We ran RPBE ΔSCF on r²SCAN+rVV10 geometries on a surface Pd atom (bonded to 9 Pd, and to F of the adsorbate; level with the adsorbate-free surface's top heavy atom; one of 3 alike) beside the adsorbed product of the step WF6 → WF5* + F* on pristine palladium (111) substrate (coverage 0.95 per nm²) (remark: its lab check passed, but had no case like this; the product may have lower forms) and found that its binding energy of the Pd 3d5/2 photoemission line (zero at the Fermi level, calibrated using one measured line) is 334.79 eV and its E_B(Pd 3d5/2) − E_B(substrate Pd 3d5/2) is -0.29 eV.